DFT results

compound  case  functional  remark  IAO-derived net atomic charge q(Al) in the ground state [e]
a-Al$_{2}$O$_{3}$-coated a-SiO$_{2}$  Al atom (bonded to 5 O at 1.70 to 2.14 Å; 0.1 Å into the amorphous Al2O3 from the interface) in a stack  HSE06 hybrid DFT  one small model of the interface  1.35